Calculated properties

(10-10)-oriented β-Si3N4 with surface concentrations of 4.5 × 10¹⁴ NH2/cm² and 4.5 × 10¹⁴ NH/cm², O atom (in O2; bonded to O, and to Si of the surface; accepting an H bond from N) of reacted O3 (split into H2NO (with NH2 from the slab, with no bond to the surface) and O2 (on Si)), surface coverage 0.76 nm⁻² | r2SCAN+rVV10 (remark: other products may be lower) | internuclear distance of the oxygen-oxygen bond 1.41 angstrom | O–Si(surf) bond length 1.70 angstrom | H···A hydrogen-bond length (accepted from N) 2.08 angstrom | Δz above the uppermost heavy atom of the adsorbate-free surface -0.1 angstrom
CaF2 (Fm-3m, no. 225), O_F–O_F pair, charge state 0, D2h point symmetry | r2SCAN meta-GGA | O–O bond length at the defect 1.531 angstrom | total spin magnetic moment 0 μ_B